When In-doped wurtzite AlN with In on 41.7% of cation sites (unstressed single-domain crystal, disorder represented by a single Al28In20N48 quasirandom cell) is calculated with r2SCAN+rVV10 (remark: this method missed its lab check), the piezoelectric modulus d33 is 5.8 pm/V, the piezoelectric modulus d31 is -2.8 pm/V, the piezoelectric modulus d15 is -4.9 pm/V and the d33,f of a substrate-clamped film along the c axis is 4.03 pm/V.

When dissociation of adsorbed SiHF3 into SiF3* and H* on Si-terminated Mo5Si3(110) is calculated with harmonic transition-state theory on rev-vdW-DF2 (remark: this method missed its lab check on barriers; the saddle is mainly another motion than the bond's breaking), the log10(k1/s⁻¹), forward step, T = 200 °C is 10.0, the log10(k1/s⁻¹), forward step, T = 300 °C is 10.3, the log10(k1/s⁻¹), forward step, T = 400 °C is 10.5, the base-10 logarithm of the per-site reverse rate constant in s⁻¹ at 300 °C and unit coverages is 2.0 and the log10 of the reactive sticking coefficient at 300 °C is -3.0.